First-principles data

compound & case & theory & remark & result \\
\hline
Cr at the coincidence interface of Ru(0001) with Ta-terminated WC-type TaN(0001) & substituting on the most open Ru site, one solute atom per 1.01 nm², matched at 16:13 surface cells, rotated by 13.9°, TaN strained by 2.2% and 2.2% & r²SCAN & not checked against measurements; an idealized interface, with no sites tried inside the TaN & E$_{seg}$ vs. substitutional solute in bulk Ru (E$_{seg}$ < 0: segregation favored) 0.10 eV \\
Zr at the Σ7 (0001) twist boundary in hexagonal close-packed Ru & one segregated atom for every 1.33 nm² of boundary & r²SCAN & this method missed its lab check & minimum segregation energy over all sites, relative to a substitutional site in bulk Ru (negative if bound) -0.63 eV \\
Ni at the coincidence interface of Ru(0001) with TiN(001) & one solute atom per 1.01 nm², matched at 16:11 surface cells, rotated by 4.3°, TiN strained by 3.1% and -0.2% & RPBE & not checked against measurements; an idealized interface, with no sites tried inside the TiN & minimum segregation energy over all sites, relative to a substitutional site in bulk Ru (negative if bound) -1.09 eV \\
Al-segregated Ru(0001)/wz-AlN(000$\bar{1}$) coincidence interface, N-terminated & solute replacing the most open Ru atom, one per 0.76 nm², 4:3 surface-cell coincidence, 30° rotation, strain on AlN 0.5% and 0.5% & r²SCAN & not checked against measurements; an idealized interface, with no sites tried inside the AlN & E$_{seg}$ vs. substitutional solute in bulk Ru (E$_{seg}$ < 0: segregation favored) -0.61 eV \\
Pd segregated to the coincidence interface between Ru(0001) and O-terminated alpha-quartz SiO$_2$(0001) & areal solute density 1/0.82 nm⁻², commensurate 13:4 surface cells, θ = 13.9°, ε(SiO$_2$) = -0.9%, -0.9% & GGA-PBEsol & not checked against measurements; an idealized interface, with no sites tried inside the SiO2 & minimum segregation energy over all sites, relative to a substitutional site in bulk Ru (negative if bound) -0.76 eV \\
Ru(0001)/β-Si$_3$N$_4$(0001) CSL heterointerface containing Hf & solute on the most compressed Ru site, one per 1.58 nm², 25:3 cell match, 30° rotation, Si$_3$N$_4$ strain 2.6% and 2.6% & r²SCAN & not checked against measurements; an idealized interface, with no sites tried inside the Si3N4 & E$_{seg}$ vs. substitutional solute in bulk Ru (E$_{seg}$ < 0: segregation favored) -0.88 eV \\